Calculated properties

the TiPt$_2$Si(112) surface (space group Cmcm) (slab: large) was studied in RPBE, where its DFT-RPBE adsorption energy E$_{ads}$ of F equals -1.476 eV.